Computed values

When Gd (hcp, P63/mmc) is measured, the work function is 3.1 eV. r2SCAN meta-GGA predicts that the (10-10) facet of alpha-elemental gadolinium (Gd termination above Gd) has a workfunction of 3.21 eV.
r2SCAN meta-GGA gives the (110) facet of Fe5Si2B in I4/mcm (2 Fe termination above Si) a workfunction of 4.50 eV.
r2SCAN meta-GGA gives the (001) surface of SrMg9Ga3 in C2/m (ending in MgGa over 2 Mg) a workfunction of 3.81 eV.
r2SCAN meta-GGA gives the (010) facet of Fe-Ga compound Fe5Ga in Cmmm (FeGa termination above Fe) a workfunction of 4.64 eV.
r2SCAN meta-GGA predicts that the (01-12) facet of gadolinium iron boride (Gd5Fe2B6) in R-3m (Gd termination above GdB2) has a workfunction of 2.50 eV.
r2SCAN meta-GGA gives the (110) facet of magnesium chromium iridium boride (Mg2CrIr5B2) in P4/mbm (MgIr2 termination above B) a workfunction of 4.80 eV.
r2SCAN meta-GGA predicts that the (0001) facet of La-Pt compound La7Pt3 in P63mc (a half layer of La termination above 3 Pt) has a workfunction of 2.85 eV.
r2SCAN meta-GGA gives the (001) facet of scandium digermanide (ScGe2) in Cmcm (ScGe2 termination above ScGe2) a workfunction of 4.21 eV.
r2SCAN meta-GGA predicts that the (111) facet of Mg-Cu compound MgCu2 in Fd-3m (a half layer of Cu termination above Mg) has a workfunction of 3.53 eV.
r2SCAN meta-GGA predicts that the (100) facet of hafnium copper silicide (Hf3Cu4Si4) in Immm (Hf3Cu4Si4 termination above Hf3Cu4Si4) has a workfunction of 4.65 eV.
r2SCAN meta-GGA gives the (110) facet of CsCl-type IrZr (IrZr termination above IrZr) a workfunction of 3.80 eV.
r2SCAN+rVV10 gives the (20-1) facet of Ca-In-Bi compound CaIn3Bi4 in C2/m (Bi termination above In) a workfunction of 4.31 eV.
r2SCAN meta-GGA predicts that the (01-12) facet of calcium iridium oxide (Ca2Ir3O8) in R-3m (Ir termination above O) has a workfunction of 4.51 eV.
r2SCAN meta-GGA gives the (001) facet of Zr-Co-In compound Zr4Co2In5 in P2/m (In termination above In and Zr) a workfunction of 4.36 eV.
r2SCAN meta-GGA gives the (110) facet of manganese vanadium oxide (MnV5O12) in C2 (O termination above MnO) a workfunction of 4.75 eV.
r2SCAN meta-GGA gives the (311) facet of strontium ytterbium rhenium oxide (Sr2YbReO6) in Fm-3m (Sr (out of SrO2) termination above O, Yb, O, SrO2 and Re) a workfunction of 2.18 eV.
r2SCAN meta-GGA gives the (100) facet of β-protactinium hydride in Pm-3n (2 H termination above Pa) a workfunction of 2.93 eV.
In the lab, Fe3O4 (magnetite, Fd-3m) shows a work function of 5.2 eV (approximate value). r2SCAN meta-GGA gives the (110) surface of magnetite (Fe3O4) in Fd-3m (ending in half a plane of FeO2 over Fe2O2) a workfunction of 4.96 eV.
r2SCAN meta-GGA predicts that the (100) facet of Heusler InAu2Ce (CeIn termination above 2 Au) has a workfunction of 3.15 eV.
r2SCAN meta-GGA predicts that the (10-11) surface of V2GaC in P63/mmc (ending in C over Ga) has a workfunction of 4.73 eV.
r2SCAN meta-GGA gives the (011) facet of tantalum manganese boride (TaMn2B4) in Immm (Mn termination above B) a workfunction of 4.06 eV.
r2SCAN meta-GGA predicts that the (10-14) facet of tetratin triphosphide (Sn4P3) in R-3m (Sn termination above P) has a workfunction of 4.26 eV.
r2SCAN meta-GGA predicts that the (001) facet of Sr-In-Al compound Sr2InAl3 in Cm (Sr termination above Al) has a workfunction of 2.72 eV.
r2SCAN meta-GGA gives the (10-10) facet of lanthanum ruthenium phosphide (La5Ru19P12) in P-62m (a half layer of Ru termination above LaRu3P2) a workfunction of 3.73 eV.